Simulation summary

r²SCAN gives Ir3RuY2Si4 (space group P-4m2) an electronic DOS in a window of about ±0.4 eV centered on the Fermi energy of 0.466 states/eV per atom.
optB86b-vdW gives Va_Ir^{×} (site 2 of 2) in Al16Ir7Ti6 (space group Fm-3m) (supercell of 29 atoms) an electronic DOS in a window of about ±0.4 eV centered on the Fermi energy of 0.532 states/eV per atom.
LDA predicts that LaPt2Zn3 (space group P6/mmm) has an electronic DOS in a window of about ±0.4 eV centered on the Fermi energy of 0.495 states/eV per atom.
HSE gives Cu5Au6 (space group Immm) an electronic DOS in a window of about ±0.4 eV centered on the Fermi energy of 0.214 states/eV per atom.
r²SCAN gives Se substituting for S (6-fold site) in RaCrS2 (space group P4/nmm) (1 in 16) an electronic DOS in a window of about ±0.4 eV centered on the Fermi energy of 0.176 states/eV per atom, a spin polarisation near the Fermi level of 98.28 %, a total magnetization of the cell of 32 μ_B and a max. atomic spin moment m_s of 3.679 μ_B.
r2SCAN-L gives Nb_U in AlB2-type UB2 (substitution level 1/12) an electronic DOS in a window of about ±0.4 eV centered on the Fermi energy of 0.962 states/eV per atom.
GGA-PBEsol gives PdNi2RhO6 (space group R3) (remark: doubtful: the cell isn't fully relaxed) an electronic DOS in a window of about ±0.4 eV centered on the Fermi energy of 0.476 states/eV per atom, a spin polarisation near the Fermi level of 30.49 % and a max. atomic spin moment m_s of 1.075 μ_B.
r2SCAN+D3(BJ)-ATM predicts that C substituting for O in Sc3SnO (space group Pm-3m) (1 in 8) has an electronic DOS in a window of about ±0.4 eV centered on the Fermi energy of 0.860 states/eV per atom.
r2SCAN+SOC gives Zr4Hf2Si3 (space group Amm2) an electronic DOS in a window of about ±0.4 eV centered on the Fermi energy of 0.613 states/eV per atom and a ΔH_mix relative to Hf2Si (P-62m) and Zr2Si (P-62m) of -27.79 meV atom⁻¹.
GGA-PBEsol gives C_i^{×} in SnAlTi2 (space group P4/mmm) (supercell of 32 atoms) an electronic DOS in a window of about ±0.4 eV centered on the Fermi energy of 0.741 states/eV per atom.
GGA-PBEsol predicts that Si_As (4-fold site) in PbMg4P2As2 (space group P4/mmm) (substitution level 1/8) has an electronic DOS in a window of about ±0.4 eV centered on the Fermi energy of 0.453 states/eV per atom.
GGA-PBEsol gives Va_O^{×} (site 1 of 8) in Ti4La3CaO12 (space group Pm) (supercell of 40 atoms) an electronic DOS in a window of about ±0.4 eV centered on the Fermi energy of 0.400 states/eV per atom.
HSE predicts that Va_Pd^{×} in Pd2Sc3 (space group R-3) (supercell of 30 atoms) has an electronic DOS in a window of about ±0.4 eV centered on the Fermi energy of 0.793 states/eV per atom.
r²SCAN predicts that Ru_Rh in RhWV2 (space group P4/mmm) (substitution level 1/8) has an electronic DOS in a window of about ±0.4 eV centered on the Fermi energy of 1.001 states/eV per atom.
MS-PBEl predicts that Va_Cr^{×} in RuCrTa2 (space group Fm-3m) (supercell of 32 atoms) has an electronic DOS in a window of about ±0.4 eV centered on the Fermi energy of 0.377 states/eV per atom.
optB88-vdW predicts that beta-SrSi2 has an electronic DOS in a window of about ±0.4 eV centered on the Fermi energy of 0.304 states/eV per atom.
HSEsol predicts that Pb6AuNi3 (space group C2/m) has an electronic DOS in a window of about ±0.4 eV centered on the Fermi energy of 0.392 states/eV per atom.
HSE gives Ni3MnTe2Se2 (space group Cmm2) an electronic DOS in a window of about ±0.4 eV centered on the Fermi energy of 0.419 states/eV per atom.
GGA-PBEsol gives Ir_Cu in Cu3AsS4 (space group P-43m) (substitution level 1/12) an electronic DOS in a window of about ±0.4 eV centered on the Fermi energy of 0.394 states/eV per atom.
HSE predicts that Ir_Co in Ga4CoCa (space group P21/m) (substitution level 1/4) has an electronic DOS in a window of about ±0.4 eV centered on the Fermi energy of 0.374 states/eV per atom.
r²SCAN gives Cd_Ga in Ga6PdPtBa2 (space group R-3m) (substitution level 1/18) an electronic DOS in a window of about ±0.4 eV centered on the Fermi energy of 0.288 states/eV per atom.
OFR2 gives VTa4Ti3C4 (space group P3m1) an electronic DOS in a window of about ±0.4 eV centered on the Fermi energy of 0.623 states/eV per atom.
r2SCAN+SOC gives Y8C2BiSb3 (space group Amm2) an electronic DOS in a window of about ±0.4 eV centered on the Fermi energy of 0.686 states/eV per atom.
r2SCAN+rVV10 gives Sc5SiS4 (space group I4/m) an electronic DOS in a window of about ±0.4 eV centered on the Fermi energy of 0.414 states/eV per atom.
N12 gives AlGaSb2 (space group C222) an electronic DOS in a window of about ±0.4 eV centered on the Fermi energy of 0.371 states/eV per atom.
HSE predicts that Co_Fe (next to 4 Al, 6 Fe and 4 Si) in AlFe3Si2 (space group P4/mmm) (substitution level 1/12) has an electronic DOS in a window of about ±0.4 eV centered on the Fermi energy of 0.156 states/eV per atom.
rSCAN gives Va_Sr^{×} in Al3GaAu4Sr2 (space group P-4m2) (supercell of 30 atoms) an electronic DOS in a window of about ±0.4 eV centered on the Fermi energy of 0.453 states/eV per atom.
HISS+SOC predicts that Te_B in YB6 (space group Pm-3m) (substitution level 1/24) has an electronic DOS in a window of about ±0.4 eV centered on the Fermi energy of 0.115 states/eV per atom.
GGA-PBEsol gives S_N (next to 3 Mo and 3 V) in Mo5V3N8 (space group P-3m1) (substitution level 1/16) an electronic DOS in a window of about ±0.4 eV centered on the Fermi energy of 0.479 states/eV per atom.
GGA-PBEsol gives a neutral Ag-on-Al antisite in Au2Ag5Al (space group Pbam) (32-atom cell) an electronic DOS in a window of about ±0.4 eV centered on the Fermi energy of 0.267 states/eV per atom.
GGA-PBEsol predicts that Hf_Sc^{×} in Pt2Hf2Sc (space group P4/mbm) (supercell of 30 atoms) has an electronic DOS in a window of about ±0.4 eV centered on the Fermi energy of 0.915 states/eV per atom.
EV93 predicts that Pb3ZnSe4 (space group Pm-3m) has an electronic DOS in a window of about ±0.4 eV centered on the Fermi energy of 0.191 states/eV per atom.